r2SCAN+rVV10 gives WF6 adsorbed on a full inhibitor layer of (dimethylamino)trimethylsilane (bound by SiMe3(NMe2) + H* → SiC3H9* + C2H7N; 2.7 per nm²) on amorphous Al2O3 with 7.2 OH per nm² (1.11 nm² cell) (remark: one patch of a glass that a learned potential made; the slab has a lower form) a shortest distance from the molecule's F to the surface's H of 2.13 angstrom, a z-position of the precursor W relative to the top heavy atom of the undisturbed layer of -1.5 angstrom and a Q_Bader(adsorbate) of -0.09 e.